plutonium trichloride in No. 176, V_Pu⁰, 24-atom supercell; r²SCAN (remark: doubtful); density of states within about 0.4 eV of the Fermi energy: 0.616 states/eV per atom; spin polarisation near the Fermi level: 100 %
Ti₃Si₅C₈ in No. 160; PBEsol (remark: doubtful); ⟨ε∞⟩: 11.99; static refractive index n(0) averaged over directions: 3.463
Sr4HgSn2 in R-3m, Al substituting for Sn, 1 in 8; PBEsol (remark: doubtful); net magnetic moment of the simulation cell (spin only): 0.451 Bohr magnetons; maximum local spin moment: 0.096 Bohr magnetons
Nb₂WReSe₈ in No. 25, Te_Se (site 3 of 4), site fraction 1/16; PBEsol; spin polarisation near the Fermi level: 1.58 %
SrAgCu(112̄0) surface in No. 187, 8.9 Å thick layer; PBEsol; density of states within about 0.2 eV of the Fermi energy: 0.448 states/eV per atom
CoPt₂Ni₄(110) surface in No. 12, 10.0 Å thick layer; r²SCAN (remark: doubtful: it includes the strain energy of another functional's geometry); surface formation energy: 2.39 J/m2
Sr₃MgV₂O₉ in No. 164, Mo_V, site fraction 1/6; MS0; net magnetic moment of the simulation cell (spin only): 1 Bohr magnetons; maximum local spin moment: 0.426 Bohr magnetons
Ba₃CaPd in No. 166, La_Ca, site fraction 1/7; r²SCAN (remark: doubtful: two programs disagree under PBEsol); density of states within about 0.4 eV of the Fermi energy: 0.970 states/eV per atom
MnCu₃Al₄(110) surface in No. 123, 8.2 Å thick layer; PBEsol; surface formation energy: 1.34 J/m2
Ti₄TaRu₃Cu₂ in No. 160; r²SCAN; atomic volume: 14.6 Å^3/atom
HfTiPt₂Se₈ in No. 5; rVV10; lowest zone-centre optic mode frequency (negative when imaginary): 20.59 cm^-1
UB₂C in No. 166, S_C, site fraction 1/6; LDA; density of states within about 0.4 eV of the Fermi energy: 1.104 states/eV per atom; spin polarisation near the Fermi level: 21.13 %; net magnetic moment of the simulation cell (spin only): 6.606 Bohr magnetons; maximum local spin moment: 1.125 Bohr magnetons
BaAu₂GaAl in No. 129; MACE-MPA-0 (machine-learned potential) (remark: without LO-TO splitting); highest optical phonon frequency at Γ: 230 cm^-1
TiTa₆Nb₂(112̄0) surface in No. 164, 6.9 Å thick layer; HSEsol; computed band gap: 0.00 eV
Ni₉Hf₇Ti₂ in No. 8; WC (remark: doubtful: it includes the strain energy of another functional's geometry); excess enthalpy over a mechanical mixture of P31m NiTi and P31m NiHf: 9.824 meV/atom
Zr₄SiC₂ in No. 11, Cᵢ⁰, 28-atom host supercell, chemical potentials taken from the elemental phases; r2SCAN+SOC (remark: doubtful: it includes the strain energy of another functional's geometry); E_f: 0.33 eV